According to r²SCAN+rVV10, AlSe2Tl (#140) has a V/N of 25.9 Å^3/atom.
According to rev-vdW-DF2, Ba2F3SbTe2 (#31) (spin-paired calculation) has a formation energy of -2.51 eV/atom.
At the HSE06 level, BaI8Sn3 (#166) shows a calculated minimum direct energy gap of 2.47 eV.
According to r²SCAN, PdSe2Zr (#156) (remark: without LO-TO splitting) has a highest Γ-point phonon frequency of 219 cm⁻¹.
At the Boltzmann equation in PET-MAD (on a structure that the potential relaxed and DFT didn't) level, N2NaRe (#187) (temperature: 300) shows an average κ_L at 300 K (MLIP, BTE) of 71.20 W/mK, a largest eigenvalue of the κ_l tensor at 300 K (MLIP + BTE) of 100.4 W/mK, a lattice thermal conductivity along the least conductive direction at 300 K (BTE, machine-learned potential) of 12.9 W/mK, a lattice thermal conductivity anisotropy ratio κ_max/κ_min at 300 K (BTE, machine-learned potential) of 7.80, an average isotopically pure lattice thermal conductivity at 300 K (BTE, machine-learning potential) of 73.20 W/mK and an average fractional linewidth Γ/ω at T = 300 K from the phonon BTE with an ML potential of 0.6 %.
According to r²SCAN+D3, BaN2 (#62) has a formation energy of -0.69 eV/atom. As measured, BaN2 (C2/c) has a formation enthalpy of -41 kcal/mol (298 K).
At the r²SCAN+rVV10 level, 2H-CuAlO2 (P63/mmc) shows a formation energy of -2.33 eV/atom.
At the PBE level, SnTiZr (#139) shows a V/N of 21.1 Å^3/atom.